{"compound": "Be3 Se1 Te3 Zn1", "space_group": "Pm, #6", "system": "-2% biaxial strain in the (100) plane", "method": "r2SCAN", "calculated bandgap [eV]": 1.80}
{"compound": "Sr4CdPbP2As2", "space_group": "Pm", "method": "MACE-MPA-0 (machine-learned potential)", "ΔE_f [eV per atom]": -0.82}